Crystal; Symmetry; Functional; Remark; Highest zone-center phonon [cm⁻¹]
zinc antimonate; P-31m; DFT (PBEsol); without LO-TO splitting; 635